Calculated properties

a learned potential, on a structure that the potential relaxed and DFT didn't run on Cs2Al5F17 (space group Amm2, No. 38) finished: MLIP-relaxed volume (no DFT relaxation) = 13.94 Å³ per atom, energy of formation ΔEf from a machine-learned interatomic potential at the geometry optimized with that potential rather than DFT = -3.752 eV/atom, energy relative to competing phases from a machine-learning potential, on a geometry optimized with the potential but not with DFT = 59 meV/atom
a learned potential, on a structure that the potential relaxed and DFT didn't run on sodium pyrosilicate (space group P1, No. 1) finished: MLIP-relaxed volume (no DFT relaxation) = 12.71 Å³ per atom, energy of formation ΔEf from a machine-learned interatomic potential at the geometry optimized with that potential rather than DFT = -2.434 eV/atom, energy relative to competing phases from a machine-learning potential, on a geometry optimized with the potential but not with DFT = 65 meV/atom [measured: Na6Si2O7 (phase not stated): formation enthalpy -3632 kJ/mol (298 K)]
a learned potential, on a structure that the potential relaxed and DFT didn't run on Sm4Mg13Pd4Cd3 (space group Cmmm) finished: MLIP-relaxed volume (no DFT relaxation) = 22.08 Å³ per atom, energy of formation ΔEf from a machine-learned interatomic potential at the geometry optimized with that potential rather than DFT = -0.356 eV/atom, energy relative to competing phases from a machine-learning potential, on a geometry optimized with the potential but not with DFT = 44 meV/atom
a learned potential, on a structure that the potential relaxed and DFT didn't run on K2Tl2Al3F13 (space group P21/m, No. 11) finished: MLIP-relaxed volume (no DFT relaxation) = 15.08 Å³ per atom, energy of formation ΔEf from a machine-learned interatomic potential at the geometry optimized with that potential rather than DFT = -3.355 eV/atom, energy relative to competing phases from a machine-learning potential, on a geometry optimized with the potential but not with DFT = 14 meV/atom